Computed values

AgGaSiSe4 (#82) by r²SCAN and r²SCAN+rVV10 → static permittivity 9.5
Ga2CrMoO6 (#15) by r²SCAN+U and HSE06 → static permittivity 9.1
Cs4Mg3F10 (#64) by DFT-r2SCAN → static permittivity 7.4
FeCH3PO3·H2O (#4) by r²SCAN+rVV10 and HSE06 → static permittivity 5.0
VO2 (#2) by r²SCAN+U and HSE06 → static permittivity 30.6 [experimental value: VO2 (monoclinic, P21/c): static permittivity = 30 (low-temperature insulating phase, approximate)]
ordered W0.75Mo0.25Te2 (#187) by r²SCAN and r²SCAN+rVV10 → static permittivity 15.5
Rb2CdP2O7 (P21/c) by DFT-r2SCAN → static permittivity 5.9
YCuS2 (#62) by DFT-r2SCAN → static permittivity 14.4
A-type Y2O3 by DFT-r2SCAN → static permittivity 18.8 [experimental value: Y2O3 (Ia-3): static permittivity = 15 (approximate value)]
KMnCl3 (#62) by r²SCAN+U and HSE06 → static permittivity 9.1
CaLa2B10O19 (#5) by DFT-r2SCAN → static permittivity 8.5
CrUO4 (#60) by r²SCAN+U and HSE06 → static permittivity 15.9